DFT results

amorphous In-Ga-Zn oxide (In:Ga:Zn = 2:1:2), Zn atom (bonded to 4 O; to 5 O without the defect; 2.94 Å from the defect) at interstitial H (charge -1; as H on metal; nearest metals Ga at 1.6 Å, Ga at 2.1 Å, Zn at 2.9 Å, Ga at 3.2 Å and Ga at 3.2 Å) by HSE06 on r2SCAN geometries (remark: such values missed their lab check; a learned potential made the glass; usually not the lowest form at this charge) => nuclear quadrupole coupling constant C_Q of ⁶⁷Zn 14.3 MHz
Si [Fd3̄m, #227], interstitial B at the perfect screw dislocation, Burgers vector 1/2⟨110⟩, line along ⟨110⟩, core structure: glide set, reconstructed with a double period, one defect per 15.4 Å of line by DFT-r2SCAN (remark: not checked against measurements) => charge transition level ε(+1/-1) in the bulk, relative to the VBM 0.64 eV